Calculated properties

At the r2SCAN+rVV10//rev-vdW-DF2 level, the reaction CoCp2* → Co(Cp)* + (Cp)* on Co/Si-terminated CoSi(100) precovered with 10.2 H per nm² (1.56 nm² of surface per periodic cell) (remark: the same calculation in rev-vdW-DF2 missed its lab check on clean surfaces' barriers; the energy of spin polarization is rev-vdW-DF2's; includes a transfer of charge that depends on the cell, and is probably overstated; a lower path may have been missed; DFT didn't follow the whole path; the slab's lower magnetic state isn't used; may be off by tenths of an eV, from the treatment of spin) shows an activation energy (Ea) relative to the adsorbed reactant state of 1.58 eV.

At the r2SCAN with HSE06 band edges level, the Co_Zn defect in zinc-blende ZnS (F-43m) (using elemental reference phases for the atomic chemical potentials) (remark: not checked against measurements) shows a ΔHf (EF = E_VBM + Eg/2) of 0.99 eV and a lowest-formation-energy charge state at midgap of 0.00 e.

According to r²SCAN, Ag diffusing by the vacancy mechanism in vanadium nitride (VN) (P-6m2) (on the N sublattice, in a pair with one N vacancy) has a Bader charge on Ag at the saddle point of -0.64 e, a local magnetic moment on Ag in the transition state of 0 μB, a defect relaxation volume in the saddle-point configuration of 18.6 Å^3, a minimum Ag-V distance at the transition state of 2.25 Å and a minimum Ag-N distance at the transition state of 2.62 Å.

According to G₀W₀@r2SCAN + r2SCAN relaxation energies, the P_i defect in O4 Si1 Zr1 (I41/amd) (remark: a lower state may be missing; an unsure finite-size correction; the host's gap may be too narrow; not converged with the cell's size; not checked against measurements) has a (3+/1+) defect level above the top of the valence band of 4.19 eV.

At the RPBE ΔSCF on r2SCAN+rVV10 geometries level, a surface Mo atom (bonded to O and 10 Mo, and to F of the adsorbate; 1.2 Å below the adsorbate-free surface's top heavy atom; one of 3 alike) beside reacted ClF3 (split into Cl (on Mo) and 3 × F (on Mo)) on O-covered Mo(110) (0.50 ML, threefold sites, 2×1) (θ = 0.89 nm⁻²) (remark: its lab check passed, but had no case like this; other products may be lower) shows a Mo 3d5/2 core-level binding energy relative to EF (calibrated against one experimental peak) of 228.15 eV and a ΔBE(Mo 3d5/2) vs. the substrate peak of 0.26 eV.

According to optB88-vdW//rev-vdW-DF2, the CH2 adsorbate on Ir(111) with an existing adlayer of 1.9 C5H4Me per nm² (1.61 nm² of surface per periodic cell) (remark: the same calculation in rev-vdW-DF2 missed its lab check on clean surfaces; an adsorbed state may be short-lived; the clean surface's cell may differ in width) has an E_ads − E_ads(clean surface), positive if weaker of 0.08 eV.

At the r2SCAN on HSE06 geometries level, a defect pair of P at the C position and vanadium at the Si position in 4H-SiC (4H polytype, charge +1, spin 1/2, on the quasi-cubic site of C and the quasi-cubic site of Si, about Cs symmetry, nucleus: C with 3 Si at 1.87 to 1.91 Å and 1 V at 1.89 Å, 1.89 Å from the atom with the most spin) shows a local spin population from Voronoi analysis of -0.046 electrons.

According to r2SCAN+rVV10//rev-vdW-DF2, SiH4(a) → SiH3(a) + H(a) on the Ru(0001) surface with a preadsorbed chlorine density of 6.9 atoms/nm² (1.02 nm² of surface per periodic cell) (remark: the same calculation in rev-vdW-DF2 missed its lab check on clean surfaces' barriers; it may split as it lands) has an activation energy (Ea) relative to the adsorbed reactant state of 0.17 eV.

According to r2SCAN with semicore states, an O atom (bonded to 1 In and 3 Zn at 1.93 to 2.35 Å) in amorphous indium-zinc oxide (2:1 In:Zn) (defect-free, melt-quenched sample 7) (remark: such values missed their lab check; a learned potential made the glass) has a nuclear quadrupole coupling constant C_Q of ¹⁷O of 0.53 MHz.

At the PBEsol level, diffusion of the pair of substitutional P and a vacancy on Si sites in bulk C54 TiSi2 (remark: the same calculation in r2SCAN missed its lab check) shows a migration activation energy of 0.67 eV.

According to HSE06, the Sc_Al substitution in the Mo(110)/amorphous Al2O3/Mo(110) sandwich containing 6.2 extra O per nm² (interface 1, 2.4 Å from the electrode's outer plane, site bound to 5 O, 8.9×10¹³ /cm²) (remark: one site in one model; a hybrid's energy for a metal is a doubtful reference; not checked against measurements) has a formation energy at the electrode's Fermi level (against hcp Sc and fcc Al) of -1.48 eV.

According to HSE06 on r2SCAN geometries, an O atom (bonded to 3 Ga; 2.67 Å from the defect) (the lower in coupling of 2 such) at an O vacancy holding two H (charge 0; as two H on metals; the missing O was bonded to 3 Ga; nearest metals Ga at 1.8 Å, Ga at 1.9 Å, Ga at 2.0 Å, Ga at 2.8 Å and Ga at 3.2 Å) in Ga2O3 (amorphous) (remark: such values missed their lab check; a learned potential made the glass) has a nuclear quadrupole coupling constant C_Q of ¹⁷O of 5.00 MHz.